r2SCAN gives a Si dangling bond (backed by three Si, a model of the Pb1 centre) with added H near the interface of Si(001)/SiO2 interface, model 3 (d_int = 1.1 Å (in Si, from interface #1)) (remark: one site in one model; a lower structure may be missing; the same calculation in HSE06 missed its lab check) a passivation energy relative to H2 molecules (negative if exothermic) with the Fermi level at Si midgap of -0.99 eV.

r2SCAN gives an O vacancy with added H near the interface of amorphous Al2O3 on amorphous InGaZnO4 (2.5 Å into the amorphous InGaZnO4 from interface 2) (remark: one site in one model; a nearby site is lower; a lower state of another sort isn't counted; a lower structure may be missing; the passivant doesn't stay bonded at the defect; includes a wider rearrangement of the stack; its depth differs with its charge; not checked against measurements) an energy change on passivation, atoms exchanged with H2 molecules, Fermi level at midgap of amorphous InGaZnO4 (negative if exothermic) of -2.38 eV.